Calculated properties

DD-PBE0 + transition-state theory with r2SCAN prefactors run on an O vacancy in amorphous In-Ga-Zn oxide (In:Ga:Zn = 1:3:2), 168-atom sample no. 3 (remark: a learned potential made the glass; not checked against measurements; the highest saddle's energy is only estimated) finished: trap-limited defect diffusivity at 100 °C as log10(D in cm²/s), E_F at the CBM, trapping in charge state 0 = -37.4, trap-limited defect diffusivity at 200 °C as log10(D in cm²/s), E_F at the CBM, trapping in charge state 0 = -29.5, trap-limited defect diffusivity at 300 °C as log10(D in cm²/s), E_F at the CBM, trapping in charge state 0 = -24.5, trap-limited defect diffusivity at 400 °C as log10(D in cm²/s), E_F at the CBM, trapping in charge state 0 = -20.9
DFT-LDA run on tetragonal Hf0.5Zr0.5O2:Ga,Nb (P42/nmc, 12.5% Ga and 12.5% Nb relative to all cations), zero stress, one Hf12Zr12Ga4Nb4O64 special quasirandom structure (SQS) (remark: the same calculation in r2SCAN+rVV10 missed its lab check; the tetragonal cell is distorted, and is tetragonal only on average) finished: relative energy with respect to the ferroelectric Pca2_1 phase = -12.8 meV per formula unit